Calculated properties

PET-MAD (a learned potential) run on O hopping along Si⁰-Si²⁺-BH(for O) at a Si(001)/SiO2 interface, model A (entry 20: Si-Si 2.36 Å, Si-O-Si 139°) with charge +1 finished: reaction energy of the hop = -0.707 eV, energy barrier for the hop = 1.87 eV
PET-MAD (a learned potential) run on a-SiO2 model B with Cu hopping by the O-Si(IV)-O route around site 1 (Si-O-Si = 117° and 130°, charge q = +1) finished: reaction energy of the hop = -0.492 eV, energy barrier for the hop = 0.244 eV
PET-MAD (a learned potential) run on P hopping along Si³⁺-CH2(for O)-Si⁴⁺ at a Si(001)/SiO2 interface, model B (across 10: Si-O-Si 138°) finished: reaction energy of the hop = -0.138 eV, energy barrier for the hop = 0.309 eV
PET-MAD (a learned potential) run on Ge jump along Si(0)–C–CH2 with C substituted for Si(I) and CH2 for O at the SiO2/Si(110) interface (model A, entry 46, r(Si–Si) = 2.36 Å, θ(Si–O–Si) = 146°, strain ε = -1.5%) finished: reaction energy of the hop = -0.703 eV, energy barrier for the hop = 1.66 eV
PET-MAD (a learned potential) run on S jump along Si(+1)-Si(+1)-O at the SiO2/Si(110) interface strained by +4.0% (model D, entry 17: 2.40 Å Si-Si bond, 128° Si-O-Si angle) finished: reaction energy of the hop = 2.37 eV, energy barrier for the hop = 3.62 eV
HSE06 (CP2K, on a learned potential's structure) run on Si hopping along Si⁰-Si³⁺-O at a Si(110)/SiO2 interface, model A (entry 8: Si-Si 2.34 Å, Si-O-Si 134°) finished: reaction energy of the hop = -0.742 eV, energy barrier for the hop = 1.43 eV
PET-MAD (a learned potential) run on O–Si(IV)–O diffusion step for hydrogen at the model D interface between Si(110) and SiO2 (around site 16, with Si–O–Si angles of 129° and 152°) finished: reaction energy of the hop = 0.758 eV, energy barrier for the hop = 0.964 eV
PET-MAD (a learned potential) run on As atom migrating along the Si⁰–Si³⁺–S linkage (S-for-O substitution) at the interface between (110) silicon and SiO2 (entry 43 of model A, Si–Si distance 2.37 Å, Si–O–Si angle 145°) subjected to +5.0% strain finished: reaction energy of the hop = 1.12 eV, energy barrier for the hop = 1.40 eV